DFT results

compound & symmetry & functional & result & expt. \\
\hline
barium zinc fluoride (BaZnF₄) & No. 36 & r2SCAN & mass density 5.21 g/cm3; energy relative to competing phases 2 meV atom⁻¹; cohesive energy E_c 4.58 eV per atom & - \\
Pb₅Pt₃Cs₂ & No. 166 & PBE & mass density 7.60 g/cm3; energy relative to competing phases 74 meV atom⁻¹; cohesive energy E_c 3.44 eV per atom; density of states at the Fermi energy 1.17 per eV per atom & - \\
perovskite strontium hafnium sulfide & - & r2SCAN+rVV10 & mass density 5.23 g/cm3; energy relative to competing phases 12 meV atom⁻¹; cohesive energy E_c 5.68 eV per atom & - \\
Ir₄LiCsGe₄ & No. 123 & PBE & mass density 9.25 g/cm3; energy relative to competing phases -11 meV atom⁻¹; cohesive energy E_c 5.00 eV per atom; density of states at the Fermi energy 0.16 per eV per atom & - \\
Pd₅Hf₃Na & No. 129 & r2SCAN+rVV10 & mass density 10.97 g/cm3; energy relative to competing phases 42 meV atom⁻¹; cohesive energy E_c 5.49 eV per atom; density of states at the Fermi energy 0.37 per eV per atom & - \\
Cu₄LaBa & No. 191 & r2SCAN & mass density 6.50 g/cm3; energy relative to competing phases 30 meV atom⁻¹; cohesive energy E_c 3.68 eV per atom; density of states at the Fermi energy 0.63 per eV per atom & - \\
PbSbO₂Cl & No. 107 & rev-vdW-DF2 & mass density 7.04 g/cm3; energy relative to competing phases 52 meV atom⁻¹ & PbSbO2Cl (nadorite, Cmcm): density 7.06 g/cm³ (single crystal, calculated from X-ray cell) \\
Ga₃Cu₇Tb₂ & No. 10 & r2SCAN & mass density 8.83 g/cm3; energy relative to competing phases -1 meV atom⁻¹; density of states at the Fermi energy 0.38 per eV per atom & - \\
half-Heusler CoHfSb & No. 216 & r2SCAN+rVV10 & mass density 11.00 g/cm3; energy relative to competing phases -251 meV atom⁻¹; cohesive energy E_c 5.53 eV per atom & - \\
SnMgBa & No. 129 & r2SCAN & mass density 4.67 g/cm3; energy relative to competing phases -89 meV atom⁻¹; cohesive energy E_c 3.03 eV per atom; density of states at the Fermi energy 0.09 per eV per atom & - \\
Al₇Cu₁₆Sm₆ & No. 225 & r2SCAN & mass density 7.36 g/cm3; energy relative to competing phases 22 meV atom⁻¹; density of states at the Fermi energy 0.54 per eV per atom & - \\
half-Heusler TiRhSb & F-43m & r2SCAN+rVV10 & mass density 8.03 g/cm3; energy relative to competing phases -268 meV atom⁻¹; cohesive energy E_c 5.45 eV per atom & - \\